Compound, Case, Functional, Remark, Initial-state ΔBE(O 1s) vs. the O mean in the defect-free film [eV], Defect-induced initial-state shift in the O 1s binding energy of the same atom [eV]
non-crystalline In-Ga oxide of metal composition In:Ga = 1:2, "O atom (bonded to 2 In and 1 Ga; 3.19 Å from the defect) at an O vacancy (charge 0; the missing O was bonded to 3 In and 1 Ga; nearest metals In at 1.7 Å, Ga at 2.1 Å, In at 2.3 Å, In at 2.4 Å and Ga at 3.0 Å)", r²SCAN, not checked against measurements; a learned potential made the glass; with the core hole its sign may differ, 0.07, 0.12
amorphous InGaZnO4 (cooled at 3 K/ps), "O atom (bonded to 2 In and 1 Ga; 2.74 Å from the defect) at an O vacancy holding one H (charge +1; as H on metal; the missing O was bonded to 2 In and 2 Zn; nearest metals Zn at 1.9 Å, In at 2.0 Å, Zn at 2.3 Å, In at 2.4 Å and Ga at 3.4 Å)", r²SCAN, "not checked against measurements; a learned potential made the glass; without the cell's charged background, about 0.2 eV higher per unit of positive charge; with the core hole its sign may differ", 0.06, 0.04